First-principles data

Task: estimate the DFT (LDA) result for a (100) slab of tetragonal Nb2Ir2In intermetallic (space group P4/mbm) (slab thickness = 7.7 Å).
Answer: N(E) within ~0.2 eV of E_F 0.917 states/eV per atom

Task: estimate the hybrid DFT (HSE06) result for tetragonal SrRhZn intermetallic (space group P4/nmm).
Answer: N(E) within ~0.2 eV of E_F 0.333 states/eV per atom

Task: estimate the r²SCAN+D4 result for hexagonal CaMg3 intermetallic (space group P6_3/mmc).
Answer: N(E) within ~0.2 eV of E_F 0.560 states/eV per atom

Task: estimate the SOGGA result for tetragonal Hf2CuIn intermetallic (space group I4/mmm).
Answer: N(E) within ~0.2 eV of E_F 0.687 states/eV per atom

Q: What does DFT (LDA) give for the (001) surface of Ni8Sn2Sb (space group Immm) (5.5 Å film)?
A: The N(E) within ~0.2 eV of E_F is 0.852 states/eV per atom.

Task: estimate the DFT (r2SCAN) result for a (110) film of VPt3Zn2 (about 8 Å thick ({110} on the underlying tetragonal axes), with Pd for the outermost Pt).
Answer: N(E) within ~0.2 eV of E_F 0.506 states/eV per atom

Task: estimate the PBEsol+U+SOC result for orthorhombic europium nickel silicide EuNiSi2 (space group Cmcm) (remark: not the ground state).
Answer: N(E) within ~0.2 eV of E_F 0.497 states/eV per atom, maximum atom-resolved spin moment 6.600 μB and maximum absolute local orbital moment 0.128 μB

Task: estimate the r²SCAN+SOC result for the (001) surface of Sr2Au (space group Pnnm) (9.0 Å film).
Answer: N(E) within ~0.2 eV of E_F 0.628 states/eV per atom